- rocksalt lead selenide, C(Pb) defect, Δμ_i = 0 for all elements, relative to the elemental phases: hybrid DFT (HSE06) (remark: not checked against measurements) midgap formation energy 5.15 eV, ground-state defect charge for E_F − E_V = E_g/2 2 e, E_f(q = +2, E_F = E_VBM) 4.43 eV
- ordered In0.25Al0.75P [P-43m, no. 215], Na(Al) defect, ordered compound, μ_i set to the pure elements: hybrid DFT (HSE06) (remark: not checked against measurements) midgap formation energy 3.12 eV, ground-state defect charge for E_F − E_V = E_g/2 -2 e, E_f(q = +4, E_F = E_VBM) 3.42 eV, E_f(q = +1, E_F = E_VBM) 3.70 eV, E_f(q = 0, E_F = E_VBM) 3.83 eV, E_f(q = -1, E_F = E_VBM) 4.49 eV
- trigonal yttrium oxyfluoride, Au(i) defect, Δμ_i = 0 for all elements, relative to the elemental phases: rev-vdW-DF2 with HSE06 band edges (remark: a lower state may be missing; not checked against measurements) midgap formation energy 5.50 eV, ground-state defect charge for E_F − E_V = E_g/2 1 e
- zincblende gallium phosphide, B(i) defect, Δμ_i = 0 for all elements, relative to the elemental phases: r2SCAN with HSE06 band edges (remark: a lower state may be missing; not checked against measurements) midgap formation energy 4.07 eV, ground-state defect charge for E_F − E_V = E_g/2 1 e
- cubic dysprosia, Ti(Dy) defect, substitutional 8a site bonded to 6 O, mean bond length at the site 2.28 Å, atoms exchanged with the pure elemental phases: r2SCAN with HSE06 band edges (remark: the guest's 4f shell is frozen; not checked against measurements) midgap formation energy 1.07 eV
- ordered Mg0.25Zn0.75Se [P-43m, no. 215], O(Se) defect, ordered compound, μ_i set to the pure elements: rev-vdW-DF2 with HSE06 band edges (remark: not checked against measurements) midgap formation energy -1.28 eV, ground-state defect charge for E_F − E_V = E_g/2 0.00 e
- Al7BN8 [Cm, no. 8], Fe(Al) defect, at the 4b lattice site of an ordered alloy, with 4 nitrogen neighbours averaging 1.90 Å from the site, atoms exchanged with the pure elemental phases: hybrid DFT (HSE06) (remark: a hybrid suits this metal reservoir poorly; not checked against measurements) midgap formation energy 2.93 eV, ground-state defect charge for E_F − E_V = E_g/2 0.00 e, E_f(q = +2, E_F = E_VBM) 1.88 eV, E_f(q = 0, E_F = E_VBM) 2.93 eV, E_f(q = -1, E_F = E_VBM) 5.85 eV, E_f(q = -2, E_F = E_VBM) 10.60 eV
- ordered Ga0.75Al0.25P [P-43m, no. 215], Pt(Ga) defect, ordered compound, μ_i set to the pure elements: rev-vdW-DF2 with HSE06 band edges (remark: not checked against measurements) midgap formation energy 1.93 eV, ground-state defect charge for E_F − E_V = E_g/2 -1 e
- Ge4Se3S [P-1], H on Se's site, an ordered alloy, on the 2i site with 3 Ge neighbours at a mean 2.57 Å, with the pure elements as reservoirs: rev-vdW-DF2 with HSE06 band edges (remark: not checked against measurements) midgap formation energy 2.08 eV, ground-state defect charge for E_F − E_V = E_g/2 -1 e
- zircon (ZrSiO4), Li(Si) defect, Δμ_i = 0 for all elements, relative to the elemental phases: hybrid DFT (HSE06) (remark: not checked against measurements) midgap formation energy 6.20 eV, ground-state defect charge for E_F − E_V = E_g/2 -3 e, E_f(q = +2, E_F = E_VBM) 6.08 eV, E_f(q = +1, E_F = E_VBM) 7.45 eV, E_f(q = 0, E_F = E_VBM) 9.25 eV, E_f(q = -3, E_F = E_VBM) 15.89 eV
- ordered AlSb0.75As0.25 [P-43m, no. 215], Zn(Al) defect, ordered compound, μ_i set to the pure elements: hybrid DFT (HSE06) (remark: not checked against measurements) midgap formation energy 0.48 eV, ground-state defect charge for E_F − E_V = E_g/2 -1 e, E_f(q = 0, E_F = E_VBM) 0.94 eV, E_f(q = -1, E_F = E_VBM) 1.19 eV
- ferroelectric lithium niobate [R3c, no. 161], Sc(Nb) defect, Δμ_i = 0 for all elements, relative to the elemental phases: r2SCAN with HSE06 band edges (remark: not checked against measurements) midgap formation energy 0.90 eV, ground-state defect charge for E_F − E_V = E_g/2 -2 e
- anosovite-type tantalum(V) nitride, Ba(Ta) defect, 4c Wyckoff site, 6 N neighbors at an average of 2.08 Å, chemical potentials referenced to the elemental phases (Δμ_i = 0): r2SCAN with HSE06 band edges (remark: not converged with the cell's size; not checked against measurements) midgap formation energy 6.41 eV, ground-state defect charge for E_F − E_V = E_g/2 1 e
- Ga7AlAs8 [F-43m], K on Ga's site, an ordered alloy, on the 24g site with 4 As neighbours at a mean 2.46 Å, with the pure elements as reservoirs: rev-vdW-DF2 with HSE06 band edges (remark: not converged with the cell's size; not checked against measurements) midgap formation energy 2.90 eV, ground-state defect charge for E_F − E_V = E_g/2 -1 e
- tungsten(VI) oxide [P21/c, no. 14], Bi(W) defect, dopant-favourable growth limit, (Δμ_Bi, Δμ_W) = (-2.05, -5.96) eV with respect to the elements: r2SCAN with HSE06 band edges (remark: not checked against measurements) midgap formation energy 4.06 eV
- BiSbTe3 [P2/m, no. 10], Cr(Sb) defect, ordered compound, μ_i set to the pure elements: hybrid DFT (HSE06) (remark: an unsure finite-size correction; a hybrid suits this metal reservoir poorly; not checked against measurements) midgap formation energy -0.71 eV, ground-state defect charge for E_F − E_V = E_g/2 0.00 e, E_f(q = 0, E_F = E_VBM) -0.71 eV, E_f(q = -1, E_F = E_VBM) -0.32 eV
- ordered ZnSe0.25S0.75 [P-43m, no. 215], Ge(S) defect, ordered compound, μ_i set to the pure elements: r2SCAN with HSE06 band edges (remark: not checked against measurements) midgap formation energy 4.24 eV, ground-state defect charge for E_F − E_V = E_g/2 0.00 e
- zincblende aluminum phosphide, Sc(Al) defect, Δμ_i = 0 for all elements, relative to the elemental phases: rev-vdW-DF2 with HSE06 band edges (remark: not checked against measurements) midgap formation energy -0.10 eV, ground-state defect charge for E_F − E_V = E_g/2 0.00 e
- cubic Sc2O3 [Ia-3], Mn on Sc's site, on the 8a site with 6 O neighbours at a mean 2.12 Å, with the pure elements as reservoirs: r2SCAN with HSE06 band edges (remark: not checked against measurements) midgap formation energy 4.69 eV, ground-state defect charge for E_F − E_V = E_g/2 0.00 e
- ordered Mg0.5Zn0.5O [Pmc21, no. 26], Au(Mg) defect, ordered compound, μ_i set to the pure elements: r2SCAN with HSE06 band edges (remark: not checked against measurements) midgap formation energy 7.55 eV, ground-state defect charge for E_F − E_V = E_g/2 0.00 e
- tellurantimony (antimony(III) telluride), Cd(Sb) defect, Δμ_i = 0 for all elements, relative to the elemental phases: rev-vdW-DF2 with HSE06 band edges (remark: an unsure finite-size correction; not checked against measurements) midgap formation energy -0.51 eV, ground-state defect charge for E_F − E_V = E_g/2 -1 e
- Bi3SbTe6 [R-3m, no. 166], Br(Te) defect, ordered alloy, Wyckoff position 3a, coordinated by 6 Bi at an average distance of 3.26 Å, chemical potentials referenced to the elemental phases: rev-vdW-DF2 with HSE06 band edges (remark: not checked against measurements) midgap formation energy -0.55 eV, ground-state defect charge for E_F − E_V = E_g/2 1 e
- ordered Hf0.5Zr0.5O2 [P-1, no. 2], Rh(Zr) defect, ordered phase of the alloy, optimal growth conditions for incorporation, chemical potentials of -0.32 eV (Rh) and -8.68 eV (Zr) relative to their elemental references: r2SCAN with HSE06 band edges (remark: not checked against measurements) midgap formation energy 1.06 eV
- luzonite Ga0.75Al0.25As [P-43m, no. 215], Li(Al) defect, ordered compound, μ_i set to the pure elements: r2SCAN with HSE06 band edges (remark: not checked against measurements) midgap formation energy 1.08 eV, ground-state defect charge for E_F − E_V = E_g/2 -2 e